Calculated properties

SrNiSn2Si in I4mm | PBEsol | computed band gap: 0.0 eV
V6Mo3Al2Zn in Immm | HSE06 | computed band gap: 0.0 eV